| crystal | case | theory | remark | r‡(Ta–S) for the reacting atoms [angstrom] | r‡(Ta–Cl) for the reacting atoms [angstrom] | r‡(Cl–Mo) for the reacting atoms [angstrom] |
|---|---|---|---|---|---|---|
| clean molybdenum (110) surface | reaction [C4H9S]* + TaCl5 → Cl* + [C4H9S]TaCl4 at a full inhibitor layer of butanethiol (bound by BuSH → C4H9S* + ½ H2; 5.9 per nm²), surface cell area 1.54 nm² | r²SCAN+rVV10 | an inhibitor lifts off the surface, over an unknown barrier; includes a rearrangement of the surface | 2.46 | 3.14 | 3.78 |